Calculated properties

We ran ωB97X-D3(BJ) on gaseous SeMe(NHtBu)⁻ (doublet, in loosely held pieces, anion of: (tert-butylamido)(methyl)selenium) (remark: the ion is at best metastable) and found that its shortest Se-C distance is 1.966 Å and its Se-N distance is 3.730 Å.